{"formula": "KAlHf2O6", "sg": "P4/mmm", "xc": "SevenNet-0 (machine-learned potential)", "remark": "without LO-TO splitting", "highest zone-center phonon [cm-1]": 803}
{"formula": "InGaPAs", "sg": "P3m1", "case": "+1.2% biaxial strain in the (0001) plane", "xc": "DFT-r2SCAN", "energy relative to the unstrained cell [meV/atom]": 2.962, "mean in-plane stress, positive in tension [GPa]": 1.662}
{"formula": "NbSnS4", "case": "free-standing 2D crystal, uniaxially strained in-plane by +1.5%, normal to a shortest lattice vector", "xc": "DFT (LDA)", "density of states within about 0.2 eV of the Fermi level [states/eV per atom]": 0.439, "energy relative to the unstrained cell [meV/atom]": 1.803, "uniaxial stress, positive in tension [N/m]": 1.044}
{"formula": "FeCoNi2", "sg": "R-3m", "xc": "PET-OMat-S (machine-learned potential)", "lowest optical phonon at the zone centre (negative if imaginary) [cm⁻¹]": 98.53}
{"formula": "bismuth(III) oxybromide", "sg": "P4/nmm", "case": "with the lattice vectors of BiOCl", "xc": "PBE+D3(BJ)", "electron effective mass [m_e]": 0.47}
{"formula": "IrCo2Pt", "sg": "C2/m", "case": "+2% biaxial strain in the (001) plane, other dimensions held", "xc": "DFT-PBEsol", "density of states within about 0.2 eV of the Fermi level [states/eV per atom]": 1.264, "mean Fermi velocity [10⁵ m/s]": 3.040, "spin polarisation near the Fermi level [%]": -35.51, "largest spin moment on one atom [μB]": 1.831, "mean in-plane stress, positive in tension [GPa]": 10.56}
{"formula": "zirconium(IV) selenide", "case": "free-standing 2D crystal", "xc": "CHGNet 0.3.0 (machine-learned potential)", "remark": "without LO-TO splitting", "highest zone-center phonon [cm-1]": 180}
{"formula": "TlV2CrF11", "sg": "C2/m", "xc": "PBE+U", "lattice constant a [Å]": 8.899, "lattice constant b [Å]": 6.881, "lattice constant c [Å]": 7.460, "β of the conventional cell [°]": 113.3}
{"formula": "TiSnTeSSe2", "case": "free-standing 2D crystal", "xc": "DFT-HSE06", "remark": "doubtful: the step to a band edge, which was taken from another method's bands, may not hold here", "ionization potential [eV]": 5.9}
{"formula": "thorium monosilicide", "sg": "P63/mmc", "case": "initial structure: wurtzite", "xc": "DFT-PBEsol", "density of states within about 0.2 eV of the Fermi level [states/eV per atom]": 0.417, "mean Fermi velocity [10⁵ m/s]": 2.689, "energy relative to the Pnma structure [meV/atom]": 625.0}
{"formula": "BaCaHf2O6", "sg": "Imm2", "xc": "WC", "remark": "doubtful: it includes the strain energy of another functional's geometry", "formation energy [eV/atom]": -3.4}
{"formula": "gamma-germanium(II) telluride", "xc": "rev-vdW-DF2", "energy relative to the rocksalt structure [meV/atom]": 42.72}